Computed values

Crystal	System	Functional	Remark	Result
three-N-backed Al dangling-bond trap near Si<sub>3</sub>N<sub>4</sub> on polar-face Al<sub>0.25</sub>Ga<sub>0.75</sub>N	0.7 Å into the Al0.25Ga0.75N from interface 1, the metal face, (0001), of Al0.25Ga0.75N against Si3N4, total charge 0, reaction: among the atoms of Al-H + HF, a step that breaks Al-H and N-H and forms H-H	RPBE	one path at one site in one model; a more direct path may be much lower; not checked against measurements	forward activation energy 0.26 eV; E<sub>TS</sub> − E<sub>FS</sub> 0.44 eV
O vacancy near the SiO<sub>2</sub>/strained-Si<sub>0.75</sub>Ge<sub>0.25</sub>(001) interface, strain set by Si	0.1 Å into the amorphous SiO2 from interface 1, total charge 0, reaction: Si-Si + HF → Si-F + H-Si	r²SCAN+rVV10	one path at one site in one model; not checked against measurements	forward activation energy 1.61 eV; E<sub>TS</sub> − E<sub>FS</sub> 2.87 eV; reaction energy ΔE<sub>r</sub> (E<sub>FS</sub> − E<sub>IS</sub>) -1.27 eV
regular network O atom close to the interface in model 2 of amorphous SiO<sub>2</sub> on amorphous InGaZnO<sub>4</sub>	0.5 Å into the amorphous SiO2 from interface 2, total charge +1, reaction: O-H → H on another O, sought towards the channel's middle	r²SCAN	one path at one site in one model; the start is hardly a minimum; not checked against measurements	forward activation energy 0.00 eV; reaction energy ΔE<sub>r</sub> (E<sub>FS</sub> − E<sub>IS</sub>) -0.10 eV
a Si dangling bond (backed by three Si) near the interface of SiO2 on Si(001) (model 3)	0.8 Å into the Si from interface 2, total charge +1, reaction: Si-H + H on an anion → bare Si + H2	HSE	one path at one site in one model; the H2 is bound to the site; the reactants have a lower arrangement; this method missed its lab check	forward activation energy 0.29 eV; reaction energy ΔE<sub>r</sub> (E<sub>FS</sub> − E<sub>IS</sub>) 0.04 eV
unsaturated bond on a Ga atom bonded to three N atoms, close to the interface of Si<sub>3</sub>N<sub>4</sub> on the polar faces of GaN	0.6 Å into the GaN from interface 1, the Ga face, (0001), of GaN against Si3N4, total charge 0, reaction: Ga• + H2 → Ga-H + H	r²SCAN	one path at one site in one model; the released atom ends up bonded, not free; the H2 is bound to the site; not checked against measurements	forward activation energy 0.61 eV; E<sub>TS</sub> − E<sub>FS</sub> 1.27 eV; reaction energy ΔE<sub>r</sub> (E<sub>FS</sub> − E<sub>IS</sub>) -0.66 eV
a regular O atom near the interface of amorphous Al2O3 on amorphous InGa3Zn2O8	0.3 Å into the amorphous InGa3Zn2O8 from interface 1, total charge +1, reaction: O-H → H on another O, sought towards the channel's middle	HISS	one path at one site in one model; not checked against measurements	forward activation energy 0.36 eV; E<sub>TS</sub> − E<sub>FS</sub> 0.78 eV; reaction energy ΔE<sub>r</sub> (E<sub>FS</sub> − E<sub>IS</sub>) -0.41 eV
Si dangling bond (three O back bonds) near the interface of SiO<sub>2</sub> with the polar faces of 4H-SiC	4.6 Å into the amorphous SiO2 from interface 1, the Si face, (0001), of 4H-SiC against SiO2, total charge 0, reaction: Si• + HCl → Si-Cl + H	r²SCAN+rVV10	one path at one site in one model; not checked against measurements	forward activation energy 0.40 eV; E<sub>TS</sub> − E<sub>FS</sub> 0.60 eV; reaction energy ΔE<sub>r</sub> (E<sub>FS</sub> − E<sub>IS</sub>) -0.20 eV
near-interface O vacancy in a-Al<sub>2</sub>O<sub>3</sub>/β-Ga<sub>2</sub>O<sub>3</sub>(-201)	0.7 Å into the amorphous Al2O3 from interface 2, total charge 0, reaction: the O vacancy + H2 → 2 H on its cations	r²SCAN+rVV10	one path at one site in one model; not checked against measurements	forward activation energy 0.24 eV; E<sub>TS</sub> − E<sub>FS</sub> 1.76 eV; reaction energy ΔE<sub>r</sub> (E<sub>FS</sub> − E<sub>IS</sub>) -1.52 eV
near-interface Ge dangling-bond defect backed by one Ge and two Si at SiO<sub>2</sub> on relaxed Si<sub>0.5</sub>Ge<sub>0.5</sub>(001)	0.9 Å into the Si0.5Ge0.5 from interface 1, total charge 0, reaction: Ge• + HF → Ge-F + H	HSE	one path at one site in one model; the released atom ends up bonded, not free; not checked against measurements	forward activation energy 1.33 eV
near-interface Ge dangling-bond defect backed by one Ge and two Si at SiO<sub>2</sub> on relaxed Si<sub>0.25</sub>Ge<sub>0.75</sub>(001)	0.9 Å into the Si0.25Ge0.75 from interface 1, total charge +1, reaction: Ge-H + H on an anion → bare Ge + H2	HISS	one path at one site in one model; the reactants have a lower arrangement; the same calculation in HSE06 missed its lab check	forward activation energy 0.41 eV; reaction energy ΔE<sub>r</sub> (E<sub>FS</sub> − E<sub>IS</sub>) -0.09 eV
V_O near the a-HfO<sub>2</sub>/a-InGa<sub>3</sub>Zn<sub>2</sub>O<sub>8</sub> interface	5.5 Å into the amorphous HfO2 from interface 2, total charge +1, reaction: H in the O vacancy → the vacancy + H on a nearby anion	r²SCAN	one path at one site in one model; not checked against measurements	forward activation energy 2.25 eV; E<sub>TS</sub> − E<sub>FS</sub> 0.22 eV; reaction energy ΔE<sub>r</sub> (E<sub>FS</sub> − E<sub>IS</sub>) 2.03 eV
near-interface N vacancy in Si<sub>2</sub>N<sub>2</sub>O/Si(001)	1.4 Å into the amorphous Si2N2O from interface 1, total charge +2, reaction: H in the N vacancy → the vacancy + H on a nearby anion	r²SCAN	one path at one site in one model; not checked against measurements	forward activation energy 1.46 eV
a regular Al-O bond near the interface of amorphous Al2O3 on amorphous SiO2	0.6 Å into the amorphous Al2O3 from interface 1, total charge 0, reaction: Al-O + H2 → Al-H + H-O	r²SCAN+rVV10	one path at one site in one model; not checked against measurements	forward activation energy 2.07 eV; E<sub>TS</sub> − E<sub>FS</sub> 0.66 eV; reaction energy ΔE<sub>r</sub> (E<sub>FS</sub> − E<sub>IS</sub>) 1.41 eV
a regular Al-O bond near the interface of amorphous Al2O3 on amorphous In3GaZn2O8	2.8 Å into the amorphous Al2O3 from interface 2, total charge 0, reaction: among the atoms of Al-O + HF, a step that breaks O-Al, Al-O, Al-O and O-H and forms Al-O, Al-O and O-H	RPBE	one path at one site in one model; a more direct path may be much lower; an end point may not be fully relaxed; more than one step, with one saddle converged; not checked against measurements	forward activation energy 0.62 eV; E<sub>TS</sub> − E<sub>FS</sub> 0.73 eV
Ga3≡N• dangling bond near the Al<sub>2</sub>SiO<sub>5</sub>/GaN(0001) interface	1.1 Å into the GaN from interface 2, the N face, (000-1), of GaN against Al2SiO5, total charge 0, reaction: among the atoms of N• + H2, a step that breaks N-H and forms N-H	HISS	one path at one site in one model; a more direct path may be much lower; the dangling bond's spin starts on another atom; not checked against measurements	forward activation energy 0.69 eV; E<sub>TS</sub> − E<sub>FS</sub> 0.69 eV
regular Si-O bond near the interface of orthorhombic Hf0.5Zr0.5O2(100) on amorphous SiO2	0.6 Å into the amorphous SiO2 from interface 1, total charge 0, reaction: among the atoms of Si-O + HF, a step that breaks Hf-O, Hf-O, Si-O, Si-F and O-H and forms Hf-O, Hf-O, Si-F, Si-O and O-H	r²SCAN	one path at one site in one model; a more direct path may be much lower; may include a change elsewhere in the stack; more than one step, with one saddle converged; not checked against measurements	forward activation energy 2.10 eV; E<sub>TS</sub> − E<sub>FS</sub> 0.16 eV
regular network O atom close to the interface of amorphous Al<sub>2</sub>O<sub>3</sub> on amorphous InGaZnO<sub>4</sub>	3.2 Å into the amorphous Al2O3 from interface 1, total charge +1, reaction: O-H → H on another O, sought towards the channel's middle	r²SCAN	one path at one site in one model; not checked against measurements	forward activation energy 0.83 eV
Si<sub>4</sub>O<sub>5</sub>N<sub>2</sub> on a Si(001) substrate	Si dangling bond (backed by three Si, a model of the Pb1 centre) near the interface, 1.0 Å into the Si from interface 2, total charge -1, reaction: Si-H → bare Si + H in a nearby bond	HISS	one path at one site in one model; a carrier stays in the bands, so the reacting atoms have another charge; the same calculation in HSE06 missed its lab check	forward activation energy 2.75 eV
dangling bond of Si3≡Si• type near the Si(001)/HfO<sub>2</sub> interface	0.7 Å into the Si from interface 2, the lower (001) face of Si against HfO2, total charge 0, reaction: Si• + HCl → Si-Cl + H	RPBE	one path at one site in one model; the released atom ends up bonded, not free; not checked against measurements	forward activation energy 0.00 eV
ordinary Zn–O bond in the vicinity of the interface of amorphous Al<sub>2</sub>O<sub>3</sub> on amorphous InGaZn<sub>4</sub>O<sub>7</sub>	0.1 Å into the amorphous InGaZn4O7 from interface 2, total charge 0, reaction: Zn-O + H2 → Zn-H + H-O	HSE	one path at one site in one model; not checked against measurements	forward activation energy 0.92 eV; E<sub>TS</sub> − E<sub>FS</sub> 1.14 eV; reaction energy ΔE<sub>r</sub> (E<sub>FS</sub> − E<sub>IS</sub>) -0.22 eV
O vacancy in the near-interface region of amorphous Al<sub>2</sub>O<sub>3</sub> on (001)-oriented bixbyite In<sub>2</sub>O<sub>3</sub>	1.9 Å into the amorphous Al2O3 from interface 1, total charge +1, reaction: H in the O vacancy → the vacancy + H on a nearby anion	HISS	one path at one site in one model; not checked against measurements	forward activation energy 2.36 eV; E<sub>TS</sub> − E<sub>FS</sub> 0.38 eV; reaction energy ΔE<sub>r</sub> (E<sub>FS</sub> − E<sub>IS</sub>) 1.99 eV
•Si≡(Ge,O,Si) dangling bond near the interface of the HfO<sub>2</sub>/SiO<sub>2</sub>/Si<sub>0.75</sub>Ge<sub>0.25</sub>(001) stack with the Si<sub>0.75</sub>Ge<sub>0.25</sub> strained to Si	0.6 Å into the Si0.75Ge0.25 from interface 1, the upper (001) face of Si0.75Ge0.25 against SiO2, total charge 0, reaction: Si-H + H′2 → Si-H′ + HH′	RPBE	one path at one site in one model; more than one step, with one saddle converged; the same calculation in HSE06 missed its lab check	forward activation energy 1.73 eV; E<sub>TS</sub> − E<sub>FS</sub> 2.02 eV
an O vacancy near the interface of GeO2 on Ge(001)	5.1 Å into the amorphous GeO2 from interface 2, total charge 0, reaction: Ge-Ge + H2 → Ge-H + H-Ge	RPBE	one path at one site in one model; may include a change elsewhere in the stack; not checked against measurements	forward activation energy 1.48 eV; E<sub>TS</sub> − E<sub>FS</sub> 2.10 eV; reaction energy ΔE<sub>r</sub> (E<sub>FS</sub> − E<sub>IS</sub>) -0.62 eV
regular Hf-O bond near the interface of HfO2/nitrided SiO2 on Si(001)	1.1 Å into the amorphous SiO2 from interface 2, the first interface of SiO2 with HfO2, total charge 0, reaction: Hf-O + H2O → Hf-OH + H-O	RPBE	one path at one site in one model; no saddle lies above both ends; not checked against measurements	forward activation energy 2.39 eV